Computed values

ωB97M-V//ωB97X-D3(BJ) predicts that gaseous BMe(NH2) (name: amido(methyl)boron) (remark: not checked against measurements; more diffuse functions might bind the anion more) has an adiabatic electron affinity EA_ad of 0.01 eV and a vertical electron detachment energy of the anion of 0.19 eV.
harmonic transition-state theory on RPBE//rev-vdW-DF2 gives decomposition of adsorbed CH2CNCH2 to adsorbed CH2N and adsorbed CH2C on Al-terminated θ-CuAl2(001) (remark: the surface itself rearranges; the barrier may be too low, as DFT didn't follow the whole path) a log₁₀ of the forward rate constant kf (s⁻¹) at 200 °C of 3.2, a log₁₀ of the forward rate constant kf (s⁻¹) at 300 °C of 5.2 and a log₁₀ of the forward rate constant kf (s⁻¹) at 400 °C of 6.7.
ωB97M-V//ωB97X-D3(BJ) gives the gas-phase dissociation MnH(CO)4⁺ → Mn(CO)4 + H⁺ (remark: not checked against measurements; far from the other functionals; a ground state's spin is unsure) a dissociation energy at 0 K of 8.68 eV.
r²SCAN+rVV10 gives the reaction F* + H* → HF(g) (recombinative desorption) at two neighbouring atoms of a step's edge (Si-F and Si-H) on H-covered 4H-SiC(000-1) with bilayer steps, apart from the reacting sites (in-plane supercell area 2.62 nm²) (remark: not checked against measurements; a structure isn't fully relaxed; its electronic state is in doubt) a ΔE_rxn (separated products) of 4.63 eV.
PBEsol gives monoclinic (P21/c) ZrO2 with Ge on 6.25% of the cation sites (clamped to the polar phase's (001) plane at -1% biaxial strain, in its own lowest orientation, one quasi-random Zr30Ge2O64 cell) (remark: not checked against measurements) a mean static dielectric constant at fixed strain of 20.4, a clamped static out-of-plane κ for the long axis along the film normal and the 2-fold axis in the film plane of 17.0, an average high-frequency dielectric constant ε∞ of 5.31, a lowest principal static dielectric constant at constant strain of 16.9, an intermediate principal clamped static permittivity ε^S of 21.8 and a largest principal static dielectric constant at fixed strain of 22.5.
HSE06 ΔSCF on r²SCAN+rVV10 geometries predicts that a C atom (in C13H17Hf; bonded to 3 H and Hf) of the adsorbed product of the step O-H* + Hf(MeCp)2Me(OMe) → O-Hf(MeCp)2Me* + MeOH on SiO2(101) (α-cristobalite, single SiOH: 4.9 nm⁻²) (at a coverage of 0.61/nm²) (remark: not checked against measurements; the product may have lower forms) has a core-level C 1s binding-energy shift (relative to C bonded to 3 H and Hf in gaseous Hf(MeCp)2Me(OMe)) of 0.61 eV.
r²SCAN+rVV10//rev-vdW-DF2 gives the CH2NH2–MoSi2(110) adsorption system (tetragonal substrate, molybdenum/silicon surface termination) (remark: the same calculation in rev-vdW-DF2 missed its lab check) a ΔE_form with CH4, NH3 and H2 gases as the energy reference of 0.57 eV.
transition-state theory with Eckart tunneling on r²SCAN-D4//ωB97X-D3(BJ) predicts that the gas-phase reaction Hf(CH3)2Cp2 + SiH(OSiH3)3 → Hf(Si(OSiH3)3)(CH3)Cp2 + CH4 (second reactant: a molecular model of a hydride; surface modeled: silica) (remark: not checked against measurements) has a log10 of the bimolecular rate constant in cm³/(molecule·s) at 100 °C (high-pressure limit) of -31.6, a log10 of the bimolecular rate constant in cm³/(molecule·s) at 200 °C (high-pressure limit) of -28.6, a log10 of the bimolecular rate constant in cm³/(molecule·s) at 300 °C (high-pressure limit) of -26.6 and a log10 of the bimolecular rate constant in cm³/(molecule·s) at 400 °C (high-pressure limit) of -25.2.
B3LYP-D4/C-PCM with 12 explicit outer waters gives [Ni(C4H5NO4)(H2O)3]⁰(aq) (octahedral, triplet, ligand bound by 1 amine N and 2 carboxyl O; ligand, in any protonation state: iminodiacetate) an average Ni–O bond distance for coordinated carboxy groups of 2.056 Å, an avg. d(Ni–N_amine) of 2.111 Å, an average Ni–O distance to the coordinated water molecules of 2.128 Å, a number of H-bonds donated by the solute to the outer waters of 6 and a number of HOH···solute hydrogen bonds from the outer waters of 8.
rev-vdW-DF2 predicts that breakdown of CHCHCCHCHC already adsorbed on nickel (111) into CHCCHCHC* and CH* (remark: not checked against measurements) has a ΔrE for separately adsorbed species of -0.20 eV.
HSE06 on r²SCAN geometries predicts that an O atom (bonded to 1 In, 1 Ga and 2 Zn; 3.84 Å from the defect) at interstitial H (charge +1; as a hydroxyl; nearest metals Ga at 2.5 Å, In at 2.8 Å, In at 2.9 Å, In at 3.0 Å and In at 3.0 Å) in amorphous InGaZnO4 of low density (4.75 g/cm³) (remark: such values missed their lab check; a learned potential made the glass; includes a lasting rearrangement of the glass; the sign means little, as η is near 1) has an oxygen-17 quadrupolar coupling C_Q of 2.60 MHz.
transition-state theory with Eckart tunneling on ωB97M-V//ωB97X-D3(BJ) predicts that the gas-phase oxidative addition W(CO)5 + NH3 → WH(NH2)(CO)5 (remark: this method missed its lab check on rates; may be far slower at low pressure; the pair may be trapped as a complex) has a log10 of the ratio of reaction rate to collision rate at 100 °C in the high-pressure limit of -14.6, a log10 of the ratio of reaction rate to collision rate at 200 °C in the high-pressure limit of -12.4, a log10 of the ratio of reaction rate to collision rate at 300 °C in the high-pressure limit of -10.9 and a log10 of the ratio of reaction rate to collision rate at 400 °C in the high-pressure limit of -9.7.